Computed values

PBEsol run on Cd2SnSe3 (space group No. 164) finished: average DOS within approximately ±0.2 eV of the Fermi level = 0.124 states/eV per atom
HSE12s run on NbRu5CoAl5 (space group No. 119), 12 GPa finished: theoretical energy gap = 0.00 eV
SevenNet-0 (machine-learned potential) run on AuAgCl6 (space group No. 149) finished: volume per atom = 25.5 Å³/atom
TASK run on Mg4Zn4S7Se (space group No. 156), ε_biax = -3% in the (10-10) plane finished: theoretical energy gap = 3.61 eV